First-principles data

TASK gives a vacant oxygen site near the boundary between (11-20)-oriented ZnO and its amorphous Al2O3 overlayer (3.8 Å into the ZnO from interface 1, at a site bonded to 4 Zn) (remark: one site in one model; a metastable level in HSE06; the same calculation in HSE06 missed its lab check) an E(+2/+1) − E_V, with E_V of ZnO of 1.07 eV and an E(+1/0) − E_V, with E_V of ZnO of 0.19 eV.